Computed values

## hydroxylated α-Al₂O₃(0001) (15.3 nm⁻² bridging OH) with 2.9 nm⁻² adsorbed HCl, surface area of 1.37 nm² per cell
r2SCAN+rVV10 results
mean Bader charge per added chlorine atom bonded to 1 H: -0.60 e
average Cl-H distance for added Cl with 1 bonded H neighbors: 1.542 angstrom

## the aqueous cleavage of the Si-O bond of Si(OH)2-O in the ring Si(OH)2O(SiH2O)2 (a cluster model of strained SiO2) by F⁻, 3 further explicit waters, etchant at 1 mol/L, associative path
ωB97M-V/C-PCM//B3LYP-D4 results
remark: this method missed its lab check
Gibbs free energy barrier at 25 °C (largest rise from the reactants or any preceding minimum): 37.8 kJ/mol
decadic logarithm of the Eyring–Polanyi rate per bond in s⁻¹ at 25 °C with etchant at 1 mol dm⁻³: 6.2